A7 elemental antimony
functional: DFT-LDA
lowest optical phonon at the zone centre (negative if imaginary): 91.87 cm⁻¹

zirconium(IV) oxide in P42/nmc, #137, +2.4% axial strain in the [110] direction
functional: HSE
computed smallest direct gap: 5.611 eV
experiment: ZrO2 (tetragonal, P42/nmc): smallest direct gap 5.87 eV (film, nanostructure, 5 nm layers in Al2O3 nanolaminate, Al2O3 absorption subtracted, optical transmission and reflection)

GePbCSn in P3m1, #156
functional: GGA-PBEsol
density of states within about 0.2 eV of the Fermi level: 0.284 states/eV per atom

cubic perovskite RbMgF3 in Pm-3m
functional: PET-OMAD-S (machine-learned potential)
volume: 13.4 Å³ per atom

In3BP2As2 in Cm, #8
functional: PET-MAD-S 1.6 (machine-learned potential)
elastic Debye temperature: 273.0 K

ordered Ga0.5Al0.5P in P-4m2, #115, +2.4% equibiaxial strain in (110)
functional: GGA-PBEsol
strain normal to the (110) plane: -2.375 %

ordered Sn0.5Si0.5Pb2 in P3m1, #156
functional: GGA-PBE
volume: 37.9 Å³ per atom

InAlO3 in P63/mmc, #194, P = 3 GPa
functional: GGA-PBE
change in volume: -1.575 %